Calculated properties

[SevenNet-l3i5 (machine-learned potential)] Ge₂S₅Sc₂ [P3̄m1] (remark: doubtful: it includes the strain energy of another functional's geometry): E_f = -1.1 eV atom⁻¹
[r²SCAN] TaNbSe2Te2 [P-6m2] (remark: doubtful: it includes the strain energy of another functional's geometry): E_f = -0.6 eV atom⁻¹
[SevenNet-0+D3(BJ) (machine-learned potential)] CdTiO₃ (cadmium metatitanate) [R3c]: E_f = -2.3 eV atom⁻¹ [expt.: CdTiO3 (phase not stated): formation enthalpy -1231.8 kJ/mol (298 K)]
[PBEsol] BiSb₃Se₃Te₃, ultrathin sheet: E_f = -0.2 eV atom⁻¹
[SevenNet-l3i5 (machine-learned potential)] ordered RuGe₀.₅Si₀.₅ [Fm3̄m]: E_f = -0.4 eV atom⁻¹
[PBE] ordered TiHg₀.₅Cd₀.₅ [Fm3̄m]: E_f = 0.1 eV atom⁻¹
[rSCAN] Cd₂MgSe₃ [P6₃mc] (remark: doubtful: it includes the strain energy of another functional's geometry): E_f = -1.0 eV atom⁻¹
[PW91] Sr2NbSnO6 [P4/m] (remark: doubtful: it includes the strain energy of another functional's geometry): E_f = -2.6 eV atom⁻¹